Simulation summary

When the reaction O-H* + Ru(acac)2(CO)2 → O-Ru(acac)(CO)2* + Hacac (Ru(acac)2(CO)2 = bis(acetylacetonato)dicarbonylruthenium) at a full inhibitor layer of (dimethylamino)trimethylsilane (bound by SiMe3(NMe2) + H* → SiC3H9* + C2H7N; 2.8 per nm²) on OH-terminated amorphous SiO2 (4.1 OH nm⁻²) (surface cell area 1.45 nm², p = 10 Pa) is calculated with transition-state theory on optB88-vdW//r²SCAN+rVV10 (remark: not checked against measurements; from a constrained structure, not a true saddle; one patch of a glass that a learned potential made; the slab has a lower form; with estimated vibrations), the log10[k(250 °C)/s⁻¹] for the adsorbed precursor state reacting is -28.0.